Simulation summary

Task: estimate the HSE06 result for O-deficient site (V_O) with 2 H added, close to the a-ZrO2/a-SiO2 interface (1.2 Å deep in a-ZrO2, measured from interface 1) (remark: one site in one model; the defect moves or rebonds away from this site; a lower structure may be missing; the passivant doesn't stay bonded at the defect; a nearby site is lower; a lower state of another sort isn't counted; not checked against measurements).
Answer: H binding energy, positive when bound, referenced to 2 separate H_i 4.6 Å into a-ZrO2, E_F at the VBM of a-ZrO2 -1.85 eV and E_B (bound if positive) relative to 2 separate interstitial H atoms at 4.6 Å in a-ZrO2, for E_F = E_midgap(a-ZrO2) -1.85 eV

Q: What does RPBE//rev-vdW-DF2 give for the reaction SiH3CH3* → CH3* + SiH3* on Ni/Si-terminated NiSi(111) precovered with 1.9 Me-amd per nm² (1.54 nm² cell, Me-amd: N,N'-dimethylacetamidinate) (remark: the barrier may be too high, as the path starts above the reactants' lowest state; the layer rearranges into a higher form than its reference, and a lower one may exist; the search may have missed a lower arrangement of the layer; only an estimate, as no saddle converged; the reactant is unbound in this method, so this means little)?
A: The E_TS − E_IS, with the adsorbed reactant as initial state is 1.69 eV.

Task: estimate the r2SCAN+rVV10 result for Zr(NMe2)4 adsorbed on aminated monoclinic HfO2(001), with 3.8 bridging NH2 and 3.8 bridging OH per nm² (non-dissociative adsorption, θ = 0.95 nm⁻²) (remark: partly dissociated, with a bond stretched by over 18%; the surface is metastable, as it has a lower form).
Answer: shortest Zr_ads–N_surf bond distance 2.80 Å, shortest N_ads–Hf_surf bond distance 2.38 Å, shortest Zr_ads–O_surf bond distance 2.14 Å, largest Δr(Zr–N) upon adsorption 0.380 Å, largest Δr(C–N) upon adsorption 0.028 Å and largest Δr(C–H) upon adsorption -0.012 Å

Q: What does HISS give for an Cl-decorated regular Si-Si bond near the Si(001)/nitrided SiO2 interface (1.2 angstroms inside the silicon from interface 1) (remark: one site in one model; shallow levels aren't counted)?
A: The preferred charge state for a Fermi level at the Si valence-band edge is 1 e and the stable charge state with the Fermi level at the conduction band minimum of Si is -1 e.

Q: What does PBEsol give for B transport along the Σ9 (221)[1-10] symmetric tilt GB in bcc W (remark: the same calculation in r2SCAN missed its lab check)?
A: The E_seg relative to the most stable bulk W site (negative = bound) is -3.55 eV.

Task: estimate the r2SCAN+rVV10 result for the band of the antisymmetric C-H stretch of CH3 bonded to N (2 modes per cell) at the reacting site after the step NMe2* → MeN=CH2* + H* (earlier: NMe2 is adsorbed alone) on pristine Mo(110) slab (slab model with a cell area of 1.1 nm²) (remark: such values missed their lab check in r2SCAN+rVV10; the product may have lower forms).
Answer: harmonic wavenumber of the lowest mode in the band 3047 cm^-1 and highest harmonic normal-mode frequency within the band 3073 cm^-1

Task: estimate the r2SCAN ΔSCF on r2SCAN+rVV10 geometries result for a Cl atom (bonded to Mo, and to Ti of the surface; Cl-Mo 2.86 Å, Cl-surface Ti 2.39 Å) of intact adsorbed MoOCl4 on bare anatase TiO2(101) (coverage 0.86 per nm²) (remark: not checked against measurements; partly dissociated, with a bond stretched by over 18%; at best metastable, as a reacted form is lower).
Answer: ΔBE(Cl 2p3/2) vs. Cl bonded to Mo in MoOCl4(g) -2.45 eV, Cl 2p3/2 binding-energy shift excluding final-state relaxation, relative to Cl bound to Mo in gaseous MoOCl4 -1.38 eV and final-state contribution to the Cl 2p3/2 core-level shift relative to Cl bonded to Mo in gas-phase MoOCl4 -1.07 eV

Q: What does r2SCAN give for an O atom (bonded to 4 In; 2.58 Å from the defect) at interstitial H (charge +1; as a hydroxyl; nearest metals In at 2.5 Å, Ga at 2.5 Å, In at 2.6 Å, In at 2.7 Å and Zn at 2.8 Å) in amorphous InGaZnO_x (In/Ga/Zn molar ratio 3/1/2) (remark: such values missed their lab check; a learned potential made the glass)?
A: The ¹⁷O QCC (C_Q) is -2.30 MHz and the EFG tensor asymmetry is 0.70.

Task: estimate the B2GP-PLYP-D3(BJ)//ωB97X-D3(BJ) result for the gas-phase dissociative ionization e⁻ + IrCp(CO)(thf) → IrCp(thf)⁺ + CO + 2 e⁻ (thf: tetrahydrofuran) (remark: not checked against measurements).
Answer: 0 K thermochemical limit for the reaction 8.33 eV

Task: estimate the rev-vdW-DF2 result for the reaction Cu(hfac)(vtms)(g) + [AlI3]2(g) + 2 H2(g) → CuAl(s) + Al(hfac)I2(g) + vtms(g) + 4 HI(g) (hfac: hexafluoroacetylacetonate, vtms: vinyltrimethylsilane, SiC5H12) (remark: this method missed its lab check, putting depositions too far uphill).
Answer: electronic energy of reaction 2.32 eV, reaction free energy at 200 °C with each gas at 1 bar 0.67 eV, reaction free energy at 300 °C with each gas at 1 bar 0.37 eV and reaction free energy at 400 °C with each gas at 1 bar 0.07 eV

Task: estimate the ωB97X-D3(BJ) result for the reactant-side complex (gas-phase protolysis, ScBr3 + CH3SH → Sc(CH3S)Br2 + HBr) (2S+1 = 1).
Answer: ΔS(298 K, 1 bar) relative to separated reactants -148.4 J/(mol K) and Hirshfeld partial charge summed over the first reactant's atoms -0.33 e

Q: What does HSE06 at r2SCAN's lattice give for the Na_{Mg}-B_{Mg} complex in MgO (charge -1, Cs symmetry, local vibrational mode: the 2nd highest of 3) (remark: its lab check passed, but had no case like this)?
A: The ω_harm is 788 cm^-1.